Calculated properties

PBEsol+D3 predicts that a free-standing 2D crystal of S₂Sb₂Te [#166] (1L) has an ionization potential of 5.88 eV.
r2SCAN+D3(BJ) gives a sheet of In6TeS3Se2 [Cm] (1 layer) (remark: doubtful) an ionization potential of 6.13 eV.
vdW-DF-cx gives CaF₆Mn(100) [#12] (slab thickness = 11.7 Å) an ionization potential of 7.50 eV.
PBEsol predicts that Al₄As₂GaSb₃(010) [#8] (slab thickness = 4.2 Å) has an ionization potential of 5.28 eV.
HSE12 predicts that tribarium tungstate(010) [#12] (slab thickness = 6.1 Å) has an ionization potential of 5.39 eV.
LDA gives CdS₂Zn(110) [#26] (slab thickness = 10.2 Å) an ionization potential of 6.19 eV.
r²SCAN predicts that Cd₅Se₃Te₂(010) [#160] (slab thickness = 6.6 Å) has an ionization potential of 5.71 eV.
TASK gives a sheet of CdI2 [P-3m1] (4 layers) an ionization potential of 6.83 eV.
PBEsol gives F₂O₃Sr₄(110) [#12] (slab thickness = 10.2 Å) an ionization potential of 3.72 eV.
mTASK predicts that AlIn₂NP₂(010) [#44] (slab thickness = 9.8 Å) has an ionization potential of 4.38 eV.
HSE06 gives neutral sulfur on the selenium site (site 3 of 4) in a sheet of GeS₄Se₄Sn₃ (36-atom supercell) an ionization potential of 6.56 eV.
rVV10 gives a free-standing 2D crystal of MoS₃SeW [#12] (number of layers: 2) an ionization potential of 5.73 eV.
HISS+SOC predicts that the (11-20) surface of RaSnF6 [R-3] (3.8 Å film) has an ionization potential of 11.40 eV.
mBEEF predicts that AgAuBr₄Cl₂Cs₂(100) [#139] (slab thickness = 15.1 Å) has an ionization potential of 6.51 eV.
N12-SX gives AsBaFMg(100) [#129] (slab thickness = 8.7 Å) an ionization potential of 3.83 eV.
r2SCAN+rVV10 predicts that Sn substituting for Bi in a sheet of NiBi2F8 (1 in 6) (remark: not the ground state; doubtful) has an ionization potential of 6.58 eV.
TASK predicts that F₆PdSr(112̄0) [#166] (slab thickness = 14.5 Å) has an ionization potential of 8.76 eV.
HSEsol gives the (010) surface of CsK4H5 [C2/m] (8.1 Å film) an ionization potential of 3.92 eV.
LDA predicts that AuKTe₂(100) [#127] (slab thickness = 16.1 Å) has an ionization potential of 5.29 eV.
r²SCAN gives the (10-10) surface of Al2GaB3N6 [P31m] (8.6 Å film) an ionization potential of 5.32 eV.
HSE06 gives the (11-20) surface of KZnP [P-6m2] (6.0 Å film) an ionization potential of 4.07 eV.
r²SCAN predicts that rock salt sodium hydride(001) (slab thickness = 14.3 Å) has an ionization potential of 4.43 eV.
r²SCAN gives AlAs₅In₄(100) [#82] (slab thickness = 14.2 Å) an ionization potential of 4.81 eV.
rVV10 gives a sheet of HfSn2S4Se2 [C2/m] (3 layers) an ionization potential of 6.17 eV.
rev-vdW-DF2 predicts that a neutral Te vacancy (site 5 of 5) in a sheet of Sb4STe5 (20-atom cell) (remark: doubtful) has an ionization potential of 4.81 eV.
HSE06 gives a (001) slab of lead sesquioxide (thickness ~9 Å, Sn replacing the outermost Pb atoms) an ionization potential of 5.95 eV.
PBEsol predicts that AlGa₂InP₄(112̄0) [#156] (slab thickness = 7.8 Å) has an ionization potential of 5.59 eV.
SCAN+rVV10 predicts that a free-standing 2D crystal of Mo₃S₂Se₈W₂ has an ionization potential of 5.52 eV.
rev-vdW-DF2 predicts that a free-standing 2D crystal of SSe₃SnZr [#6] (number of layers: 2) (remark: doubtful) has an ionization potential of 6.15 eV.
PBEsol predicts that LiNaS₄Ta₂(112̄0) [#164] (slab thickness = 8.3 Å) has an ionization potential of 3.76 eV.
r²SCAN predicts that Ba₂BiHgSb(100) [#36] (slab thickness = 4.9 Å) has an ionization potential of 2.74 eV.
LDA predicts that Al₃As₃InP(112̄0) [#160] (slab thickness = 4.1 Å) has an ionization potential of 5.73 eV.